Calculated properties

scalar-relativistic r2SCAN predicts that an isolated neutral He–Hf atom pair (lowest electronic state found, spin-unrestricted) has a net number of unpaired spins (2.4 Å apart) of 2, a net number of unpaired spins (2.6 Å apart) of 2, a net number of unpaired spins (2.8 Å apart) of 2, a net number of unpaired spins (3 Å apart) of 2 and a net number of unpaired spins (3.25 Å apart) of 2.

scalar-relativistic r2SCAN predicts that an isolated neutral Si–Rb atom pair (lowest electronic state found, spin-unrestricted) has a net number of unpaired spins (1.1 Å apart) of 1, a net number of unpaired spins (1.2 Å apart) of 1, a net number of unpaired spins (1.3 Å apart) of 1, a net number of unpaired spins (1.4 Å apart) of 1, a net number of unpaired spins (1.5 Å apart) of 1 and a net number of unpaired spins (1.6 Å apart) of 1.

scalar-relativistic PBE0 gives an isolated pair of neutral K and Zr atoms (lowest electronic state found, spin-unrestricted) (remark: unlike r2SCAN's) a net number of unpaired spins (0.25 Å apart) of 3 and a net number of unpaired spins (1.2 Å apart) of 3.

scalar-relativistic r2SCAN gives an isolated neutral O–S atom pair (lowest electronic state found, spin-unrestricted) a net number of unpaired spins (0.1 Å apart) of 2, a net number of unpaired spins (0.125 Å apart) of 0.00, a net number of unpaired spins (0.15 Å apart) of 0.00, a net number of unpaired spins (0.2 Å apart) of 0.00, a net number of unpaired spins (0.25 Å apart) of 0.00 and a net number of unpaired spins (0.3 Å apart) of 0.00.

scalar-relativistic Hartree-Fock predicts that an isolated neutral I–W atom pair (lowest electronic state found, spin-unrestricted) (remark: unlike r2SCAN's) has a net number of unpaired spins (1.5 Å apart) of 5 and a net number of unpaired spins (1.6 Å apart) of 5.

scalar-relativistic ωB97M-V gives an isolated neutral Be–Y atom pair (lowest electronic state found, spin-unrestricted) (remark: unlike r2SCAN's) a net number of unpaired spins (0.2 Å apart) of 1, a net number of unpaired spins (0.25 Å apart) of 1 and a net number of unpaired spins (1.8 Å apart) of 3.

scalar-relativistic PBE0 predicts that an isolated neutral Br–Cs atom pair (lowest electronic state found, spin-unrestricted) (remark: unlike r2SCAN's) has a net number of unpaired spins (1.4 Å apart) of 0.00.

scalar-relativistic r2SCAN gives an isolated neutral Hf–Pb atom pair (lowest electronic state found, spin-unrestricted) a net number of unpaired spins (2 Å apart) of 0.00, a net number of unpaired spins (2.2 Å apart) of 0.00 and a net number of unpaired spins (2.4 Å apart) of 0.00.

scalar-relativistic r2SCAN gives an isolated neutral Ag–I atom pair (lowest electronic state found, spin-unrestricted) a net number of unpaired spins (1 Å apart) of 0.00, a net number of unpaired spins (1.1 Å apart) of 0.00, a net number of unpaired spins (1.2 Å apart) of 0.00, a net number of unpaired spins (1.3 Å apart) of 0.00, a net number of unpaired spins (1.4 Å apart) of 0.00 and a net number of unpaired spins (1.5 Å apart) of 0.00.

scalar-relativistic ωB97M-V gives an isolated neutral Kr–Cs atom pair (lowest electronic state found, spin-unrestricted) (remark: unlike r2SCAN's) a net number of unpaired spins (1.1 Å apart) of 1.

scalar-relativistic r2SCAN predicts that an isolated pair of neutral Li and Sr atoms (lowest electronic state found, spin-unrestricted) has a net number of unpaired spins (1.4 Å apart) of 3, a net number of unpaired spins (1.5 Å apart) of 3, a net number of unpaired spins (1.6 Å apart) of 3, a net number of unpaired spins (2.8 Å apart) of 1 and a net number of unpaired spins (3 Å apart) of 1.

scalar-relativistic r2SCAN gives an isolated pair of neutral Br and W atoms (lowest electronic state found, spin-unrestricted) a net number of unpaired spins (1.4 Å apart) of 1, a net number of unpaired spins (1.5 Å apart) of 1, a net number of unpaired spins (1.6 Å apart) of 3, a net number of unpaired spins (1.8 Å apart) of 5, a net number of unpaired spins (2 Å apart) of 5 and a net number of unpaired spins (2.2 Å apart) of 5.